r2SCAN+rVV10 predicts that the band of the Hf-O stretch of OH bonded to Hf and Zr (mixed with the skeletal bend at Zr bonded to three Cl and two O; one mode per cell) at the reacting site after the step Hf-O-H* + ZrCl4 → Hf-O-ZrCl3* + HCl (earlier: HfCl4 binds at O-H and loses Cl as HCl, then H2O replaces the grafted group's Cl with OH, releasing HCl (three times)) on SiO2(101) (α-cristobalite, 4.9 single silanols/nm²) (1.6 nm² cell) (remark: such values missed their lab check in r2SCAN+rVV10; the product may have lower forms) has a harm. freq. of 534 1/cm.

transition-state theory with Eckart tunneling on ωB97M-V//ωB97X-D3(BJ) gives the gas-phase protolysis TaH3Cp2 + CH3C(O)OH → TaH2(CH3C(O)O)Cp2 + H2 (remark: this method missed its lab check on rates; part of the path wasn't followed, so the barrier may be higher) a log10 of the ratio of reaction rate to collision rate at 100 °C in the high-pressure limit of -17.7, a log10 of the ratio of reaction rate to collision rate at 200 °C in the high-pressure limit of -15.1, a log10 of the ratio of reaction rate to collision rate at 300 °C in the high-pressure limit of -13.5 and a log10 of the ratio of reaction rate to collision rate at 400 °C in the high-pressure limit of -12.3.

r2SCAN on r2SCAN+rVV10 geometries gives a C atom (bonded to H and 2 C) of intact adsorbed HfCp2Me2 on clean Ru(0001) (coverage 0.99 per nm²) (remark: partly dissociated, with a bond stretched by over 18%) a net Bader charge of the carbon atom in the ground state of -0.08 e, a QTAIM charge of C in the presence of the core hole, including the hole's charge of -1.25 e and a Bader electrons gained by the adsorbate upon core-hole creation (overestimates the charge transfer) of 0.89.

HSE06 ΔSCF on r2SCAN+rVV10 geometries predicts that a surface Hf atom (bonded to 5 O, and to F of the adsorbate; 0.8 Å below the adsorbate-free surface's top heavy atom) beside intact adsorbed XeF2 on bare (001) surface of monoclinic HfO2 (coverage 0.95 per nm²) (remark: its lab check passed, but had no case like this; the surface is metastable, as it has a lower form; at best metastable, as a reacted form is lower; less sure for a transition metal in a compound) has a Hf 4f7/2 binding energy shift relative to the substrate peak of 0.18 eV.

r²SCAN gives a near-interfacial O vacancy in the Al2O3/InAs(001) heterostructure (In-terminated substrate) (3.2 Å into the amorphous Al2O3 from interface 2, the lower cation-terminated (001) face of InAs against Al2O3, at a site bonded to 3 Al, Fermi level at the VBM of InAs, against O2 molecules) (remark: one site in one model; not checked against measurements) a formation energy of the +1 charge state of 5.90 eV.

harmonic transition-state theory on rev-vdW-DF2 predicts that the dissociation of adsorbed SiF3CH3 into adsorbed CH3 and SiF3 on the Si-terminated Mo5Si3(110) surface (remark: this method missed its lab check on barriers) has a base-10 logarithm of the forward reaction rate constant in s⁻¹ at 200 °C of -7.7, a base-10 logarithm of the forward reaction rate constant in s⁻¹ at 300 °C of -4.4, a base-10 logarithm of the forward reaction rate constant in s⁻¹ at 400 °C of -2.2, a log10 of the reverse rate constant in s⁻¹ at 300 °C, per site at unit coverages of -6.8 and a log10 of the reactive sticking probability at 300 °C of -17.5.

r2SCAN+rVV10 gives a C atom (bonded to 4 C) of intact adsorbed tBuCOOH on clean Co(0001) (coverage 1.19 per nm²) a length of the shortest carbon–carbon bond of 1.50 angstrom, a length of the longest carbon–carbon bond of 1.54 angstrom and a height above the topmost non-hydrogen atom of the adsorbate-free surface of 4.0 angstrom.

r2SCAN with a full core hole predicts that an O atom (neighbours In at 2.08 Å (which has 5 O), In at 2.23 Å (6 O), In at 2.24 Å (5 O), In at 2.28 Å (6 O)) in amorphous indium-zinc oxide (2:1 In:Zn) (defect-free, quenched sample 3, 1 eV broadening, energy scale calibrated to ZnO's measured peak) (remark: not checked against measurements; a learned potential made the glass) has an O K-edge absorption intensity at the top of peak 1 of 3 (as a cross section) of 1.29 Mb, an O K-edge absorption cross section at the 2nd of 3 peaks of 0.81 Mb and a σ_abs at the 3rd of 3 O K-edge peaks of 0.41 Mb.

ωB97X-D3(BJ) predicts that the initial complex formed between TaBr5 and CH3CH2OH in the gas phase before protolytic cleavage to Ta(CH3CH2O)Br4 and HBr (singlet) has a H-Br internuclear distance for the bond formed in going from reactants to products of 2.55 angstrom and a bond order (Mayer) of the H–Br bond formed on going from reactants to products of 0.03.

r2SCAN with semicore states predicts that an O atom (bonded to 3 In and 1 Ga at 1.96 to 2.27 Å) in amorphous In-Ga-Zn oxide (In:Ga:Zn = 4:1:1) (defect-free, quenched sample 5) (remark: such values missed their lab check; a learned potential made the glass) has a ¹⁷O quadrupole coupling constant (C_Q) of -2.10 MHz.

RPBE gives a single Zr adatom on Ag(100) (remark: the same calculation in r2SCAN+rVV10 missed its lab check on barriers) an activation energy for adatom hopping along the easiest direction of 0.585 eV and an E_exch, barrier for swapping with a top-layer atom of 0.228 eV.

HSE06 on r2SCAN geometries predicts that an extra Sn atom in amorphous Zr2Al2O7 (charge 0, mean over cells' lowest sites) (remark: not checked against measurements; a learned potential made the glass; charge or spin leaves the guest in some cells) has a solution energy relative to a free Sn atom of 0.17 eV.

r2SCAN+rVV10 gives the reaction Ga-O + NH3 → Ga-NH2 + H-O of one molecule with one Ga-O bond in non-crystalline Ga2O3 (at one 1.88 Å bond picked as typical, with the attacked Ga bonded to 4 O, and the leaving O to 3 Ga at angles of 123° and 136° to the bond, in the product) (remark: a learned potential made the glass; other bonds change too; the attacked bond doesn't fully break) a distance between the attacked Ga and the leaving O of 2.03 angstrom, a Ga–N distance (attacked atom to the molecule's N) of 1.96 angstrom, a N–H distance (N from the molecule, H the transferred atom) of 4.02 angstrom and a distance between the leaving O and the transferred H of 0.97 angstrom.

r²SCAN predicts that GaSb (F-43m) (in uniaxial strain normal to (110), lateral lattice held) has a length of the most stretched Ga–Sb bond at 15% tensile strain of 2.888 angstrom, a length of the most stretched Ga–Sb bond at 18% tensile strain of 2.941 angstrom, a length of the most stretched Ga–Sb bond at 21% tensile strain of 2.995 angstrom, a length of the most stretched Ga–Sb bond at 24% tensile strain of 3.056 angstrom, a length of the most stretched Ga–Sb bond at 27% tensile strain of 3.115 angstrom and a length of the most stretched Ga–Sb bond at 30% tensile strain of 3.183 angstrom.

r²SCAN predicts that Y,Mo-codoped polar orthorhombic HfO2 (Pca2₁) with 12.5% Y and 6.25% Mo on the cation sites (stress-free, one quasi-random Hf26Y4Mo2O64 cell, single domain, axis 1 the long one and 3 along the polarization as counted from fluorite) (remark: not checked against measurements) has a d33 of -2.3 pm/V, a d31 of -7.4 pm/V, a d32 of -1.6 pm/V, a d15 of -5.5 pm/V, a d24 of 6.9 pm/V and a clamped-film piezoelectric coefficient d33,f along c of -4.48 pm/V.

HSE gives Nb on Zr's site next to Y on Zr's site in monoclinic ZrO2 (P21/c) (in its lowest form at each charge) (remark: not checked against measurements) a (0/+1) CTL above the VBM of 0.36 eV, a pressure dependence of the (+1/0) level above EV, d(ET − EV)/dP of -4 meV/GPa and a pressure coefficient of the (+1/0) transition level relative to the conduction band, as depth below the CBM of 0 meV/GPa.